DFT results

r²SCAN run on am-InGaZnO4, Ga atom (with a share of the trapped electrons; neighbours O at 1.84, 1.97 and 2.02 Å; nearest metal Zn at 2.58 Å; 1.48 Å from the defect) at an O vacancy holding one H (charge -1; as H on metal; the missing O was bonded to 1 In and 2 Ga; nearest metals Ga at 1.5 Å, Zn at 1.6 Å, Zn at 2.3 Å, Ga at 2.5 Å and Ga at 3.0 Å) (remark: not checked against measurements; a learned potential made the glass; metals trap two of the electrons, and in HSE06 such forms are almost never as stable as charge +1; without the cell's charged background, about 0.2 eV higher per unit of positive charge; with the core hole its sign may differ) finished: initial-state Ga 1s core-level binding energy shift relative to the Ga average in the defect-free film = -0.03 eV, Ga 1s BE shift (initial state only, same atom, defective minus pristine) = -0.10 eV